Simulation summary

- TiVSi [P4/nmm], -2% uniaxial strain along [100]: HSEsol density of states within about 0.2 eV of the Fermi energy 0.387 states/eV per atom, ΔE vs. the undeformed cell -2.101 meV per atom, uniaxial stress σ (positive in tension) 1.389 GPa
- infinite-layer SrCuO2 [P4/mmm]: WC density of states within about 0.2 eV of the Fermi energy 0.177 states/eV per atom, ⟨vF⟩ 6.823 10⁵ m/s
- YZrIr2Al [I-4m2], -1.2% uniaxial strain along [001]: HSE06 density of states within about 0.2 eV of the Fermi energy 0.607 states/eV per atom, ΔE vs. the undeformed cell 1.369 meV per atom, uniaxial stress σ (positive in tension) -1.735 GPa
- HfZrCoNi [Amm2], +2% biaxial strain in the (001) plane: SCAN+rVV10 density of states within about 0.2 eV of the Fermi energy 0.749 states/eV per atom, ⟨vF⟩ 3.172 10⁵ m/s
- HfZrV2Si2 [I4mm], on the lattice of HfZrNb2Si2: r2SCAN density of states within about 0.2 eV of the Fermi energy 0.554 states/eV per atom
- FeNiPt [I4mm], +2.4% biaxial strain in the (110) plane: MS1 density of states within about 0.2 eV of the Fermi energy 0.613 states/eV per atom, ⟨vF⟩ 5.177 10⁵ m/s, spin polarization near the Fermi level -40.89 %, maximum site-projected spin moment 3.071 μB, ΔE vs. the undeformed cell 9.722 meV per atom, avg. in-plane stress (+ = tension) 4.794 GPa
- SiTi3 [Pmmn]: PBEsol density of states within about 0.2 eV of the Fermi energy 0.751 states/eV per atom
- TaRhNiAu [I-4m2]: r2SCAN density of states within about 0.2 eV of the Fermi energy 0.376 states/eV per atom, ⟨vF⟩ 5.211 10⁵ m/s
- CaAuZn2Sn [I4mm], on the lattice of CaAuZn2Ge: r2SCAN+SOC density of states within about 0.2 eV of the Fermi energy 0.352 states/eV per atom
- N2Y3 [R-3m], on the lattice of Sc3N2: r2SCAN density of states within about 0.2 eV of the Fermi energy 0.557 states/eV per atom
- L12 AlPt3, -1.2% biaxial strain in the (001) plane: MS2 density of states within about 0.2 eV of the Fermi energy 0.638 states/eV per atom, ⟨vF⟩ 3.835 10⁵ m/s
- F2Fe2OPb2S2 [I4/mmm], at 6 GPa: PBEsol density of states within about 0.2 eV of the Fermi energy 0.566 states/eV per atom
- Al4Pt [R-3m], on the lattice of NiAl4: PBEsol+SOC density of states within about 0.2 eV of the Fermi energy 0.356 states/eV per atom
- NbPtRu2 [P4/mmm]: HSE06 density of states within about 0.2 eV of the Fermi energy 0.465 states/eV per atom, ⟨vF⟩ 6.520 10⁵ m/s, Hill-averaged shear modulus GH 190.6 GPa, Young's modulus (Voigt–Reuss–Hill average) 473.5 GPa, elastic constant C11 513.3 GPa, elastic constant C12 181.6 GPa
- TiRh5 [Cmmm]: r2SCAN+SOC density of states within about 0.2 eV of the Fermi energy 1.021 states/eV per atom
- Hf2RuZn [P4/mmm]: LDA density of states within about 0.2 eV of the Fermi energy 0.390 states/eV per atom, ⟨vF⟩ 3.647 10⁵ m/s
- IrNb3 [Pm-3n]: vdW-DF3-opt1 density of states within about 0.2 eV of the Fermi energy 0.708 states/eV per atom
- IrV3Zr2 [R-3m]: r2SCAN density of states within about 0.2 eV of the Fermi energy 0.535 states/eV per atom, direction-averaged ωp 3.149 eV, in-plane Drude plasma frequency 3.028 eV, ħω_p,c 3.378 eV, direction-averaged resistivity scaling figure of merit (ρ0λ) 20.98 10⁻¹⁶ Ω m², basal-plane ρλ 22.44 10⁻¹⁶ Ω m²
- SrMnRuP2 [I-4m2]: r2SCAN (remark: not the ground state; doubtful: it relaxed to a cell whose proportions differ from the given one's by over 8%) density of states within about 0.2 eV of the Fermi energy 0.427 states/eV per atom, spin polarization near the Fermi level -13.63 %, maximum site-projected spin moment 2.915 μB
- AuGa2In [P4/mmm]: vdW-DF2 (remark: doubtful: it relaxed to a cell whose proportions differ from the given one's by over 8%) density of states within about 0.2 eV of the Fermi energy 0.524 states/eV per atom, ⟨vF⟩ 7.295 10⁵ m/s
- YZrCu [P4/nmm]: r2SCAN+D3(BJ) density of states within about 0.2 eV of the Fermi energy 0.687 states/eV per atom
- AgIrTi2 [P4/mmm], on the lattice of Sc2IrAg: HSE06 density of states within about 0.2 eV of the Fermi energy 0.443 states/eV per atom, ⟨vF⟩ 2.523 10⁵ m/s
- C3TiVW [P3m1]: HSE06 density of states within about 0.2 eV of the Fermi energy 0.351 states/eV per atom, Hill-averaged shear modulus GH 224.7 GPa, Young's modulus (Voigt–Reuss–Hill average) 552.4 GPa, elastic constant C11 634.0 GPa, elastic constant C12 173.5 GPa, elastic constant C13 213.2 GPa
- Sn3C3Si2 [P3m1]: r2SCAN density of states within about 0.2 eV of the Fermi energy 0.174 states/eV per atom